With PBEsol+DMFT, we obtain for LaCrCl2F4 (I4/mmm) a largest local d moment surviving at long times in the paramagnet of 2.953 μ_B and a max. d-shell μ$_{inst}$ of 3.060 μ_B.

Calculations on Ti2Br5I (Amm2) with PBEsol+DMFT yield a largest local d moment surviving at long times in the paramagnet of 0.598 μ_B, a max. d-shell μ$_{inst}$ of 1.482 μ_B and a quasiparticle mass enhancement of 1.697.

Calculations on VAu4 (C2/m) (+2.4% shear strain between [010] and [100]) with PBEsol+DMFT yield a largest local d moment surviving at long times in the paramagnet of 2.785 μ_B and a max. d-shell μ$_{inst}$ of 3.103 μ_B.

Calculations on VMnGaC (P$\bar{3}$m1) with PBEsol+DMFT yield a largest local d moment surviving at long times in the paramagnet of 1.606 μ_B and a max. d-shell μ$_{inst}$ of 2.404 μ_B.

With PBEsol+DMFT, we obtain for Nb$_{2}$MoVS$_{8}$ (Pmm2) a largest local d moment surviving at long times in the paramagnet of 0.737 μ_B, a max. d-shell μ$_{inst}$ of 1.893 μ_B and a quasiparticle mass enhancement of 1.450.

With PBEsol+DMFT, we obtain for MnCoPt$_{2}$Ni$_{2}$ (P2/m) a largest local d moment surviving at long times in the paramagnet of 3.597 μ_B and a max. d-shell μ$_{inst}$ of 3.750 μ_B.

Calculations on Co$_{4}$ZnSi$_{3}$ (R3) (biaxially strained by -2.4% in the (0001) plane) with PBEsol+DMFT yield a largest local d moment surviving at long times in the paramagnet of 0.216 μ_B, a max. d-shell μ$_{inst}$ of 1.328 μ_B and a quasiparticle mass enhancement of 1.407.

With PBEsol+DMFT, we obtain for TiIrCo$_{4}$ (F$\bar{4}$3m) (uniaxial strain ε = +1.2% along [001]) a largest local d moment surviving at long times in the paramagnet of 0.618 μ_B, a max. d-shell μ$_{inst}$ of 1.605 μ_B and a quasiparticle mass enhancement of 1.821.